According to r2SCAN, ScTaN2O (space group P4mm) has a formation energy of -1.97 eV per atom.
At the OFR2 level, Mn3Fe2Pt (space group P3m1) (remark: not the ground state) shows a density of states within about 0.2 eV of the Fermi level of 0.981 states/eV per atom, a spin polarisation near the Fermi level of -55.94 % and a largest spin moment on one atom of 3.590 μB.
According to r2SCAN, Ga8Al4AsPSb10 (space group #8) has a volume of 27.8 Å³ per atom.
According to MACE-MPA-0 (machine-learned potential), Nb15Sn (space group #221) has a bulk modulus of 172 GPa.
At the PBEsol level, FeAg3F7 (space group Cmmm) (+3.6% shear strain between [100] and [001]) shows a density of states within about 0.4 eV of the Fermi level of 0.528 states/eV per atom, a spin polarisation near the Fermi level of 35.13 %, a largest spin moment on one atom of 3.982 μB, an energy relative to the unstrained cell of 0.399 meV/atom and a shear stress of 0.326 GPa.
At the HSE06 level, Ag2Li2TiS4 (space group I-42m) shows a calculated band gap of 2.75 eV.
According to BEEF-vdW, Sc4Ir2Zn (space group #166) has a volume of 19.4 Å³ per atom.
At the PBEsol level, Na2SnBrI3 (space group #107) (at 3 GPa) (remark: doubtful: the k-mesh, or the interpolation on it, may be too coarse) shows a calculated smallest direct gap of 0.510 eV.
According to EAM (force field), CoCu3 (space group #65) (remark: without LO-TO splitting) has a highest zone-center phonon frequency of 291 cm⁻¹.
At the r2SCAN+rVV10 level, SrTi2HfO6 (space group #123) (at 4 GPa) shows a calculated band gap of 0.00 eV.
At the r2SCAN level, 3R-CuAlO2 shows a mean electron effective mass of 0.72 electron masses.
According to r2SCAN, ScHfCoZn (space group #99) (spins alternating (110) planes) has a density of states within about 0.4 eV of the Fermi level of 0.655 states/eV per atom.
According to rVV10, HfVPt2Se8 (space group P2/m) (spins alternating (001) planes) has a density of states within about 0.4 eV of the Fermi level of 0.439 states/eV per atom, a largest spin moment on one atom of 1.357 μB and an energy relative to the ferromagnetic start of -0.23 meV per V atom.
According to PET-MAD-S 1.6 (machine-learned potential), ZrS (space group #129) (+3% biaxial strain in the (110) plane, other dimensions held) (remark: doubtful: it relaxed to a cell whose proportions differ from the given one's by over 8%) has an energy relative to the unstrained cell of 18.57 meV/atom and a mean in-plane stress, positive in tension of 4.706 GPa.
At the HSE06+D3 level, C12H4F4Cl2Se2 (space group #2) (-1.5% uniaxial strain along [010]) shows a volume of 14.1 Å³ per atom.
According to r2SCAN, Mg3Be2Se2Te3 (space group #44) has a lowest optical phonon at the zone centre (negative if imaginary) of 32.84 cm⁻¹.
According to r2SCAN+D4+SOC, LiSb3O4Br2 (space group #38) (-1% biaxial strain in the (100) plane) has a calculated smallest direct gap of 2.862 eV.
At the PBEsol+D3(BJ) level, BaAsF (space group Cmcm) (remark: doubtful: it includes the strain energy of another functional's geometry) shows a formation energy of -2.36 eV per atom.
At the r2SCAN-L level, CaRhAs (space group P42/mmc) (remark: doubtful) shows a reflectance at 589 nm of 50.67 %, a refractive index at 589 nm of 1.020, an extinction coefficient at 589 nm of 2.047 and a refractive index at 193 nm of 1.579.
According to SCAN+rVV10, Cd4HgS3Te2 (space group Cm) has a calculated band gap of 0.33 eV.
At the HSE06 level, AgCu2GaS4 (space group #31) (-3% uniaxial strain along [001]) shows a density of states within about 0.4 eV of the Fermi level of 0.514 states/eV per atom.
At the r2SCAN level, Sr2AlBiO6 (space group #87) shows a volume of 12.6 Å³ per atom.
At the r2SCAN level, FePbTeO6 (space group P312) (remark: doubtful) shows a net magnetic moment of 0.22 μB per atom.
At the WC level, Ca3Y (space group #65) (at 2 GPa) shows a volume of 33.7 Å³ per atom.
At the PBEsol+DMFT level, VTe5 (space group Cmcm) shows a largest lasting moment of a d shell in the paramagnet of 1.457 μB and a largest instantaneous moment of a d shell of 2.171 μB.
According to HSE06, AgAuSnO2 (space group C2/c) has a calculated smallest direct gap of 1.769 eV.
According to LDA, C7H4BrNS (space group #4) (remark: doubtful: it includes the strain energy of another functional's geometry) has a formation energy of 0.04 eV per atom.
According to rVV10, C3H6N8 (space group #2) (remark: doubtful: the cell isn't fully relaxed) has a mean electron effective mass of 4.17 electron masses.
At the r2SCAN level, MgAg2HfSe4 (space group #82) shows a hole mass (harmonic mean over directions) of 1.169 m_e, a shear modulus (Hill average) of 10.61 GPa, a Young's modulus (Hill average) of 29.70 GPa, an elastic constant C11 of 59.77 GPa and an elastic constant C12 of 43.60 GPa.
According to PET-OMat-S (machine-learned potential), V5CuOs4 (space group #123) (remark: without LO-TO splitting) has a highest zone-center phonon frequency of 280 cm⁻¹.
According to HSE06, Nb8Ni3Pd (space group #12) has a formation energy of -0.12 eV per atom.
At the LDA level, Ge2Si5C (space group P3m1) shows a density of states within about 0.2 eV of the Fermi level of 0.116 states/eV per atom.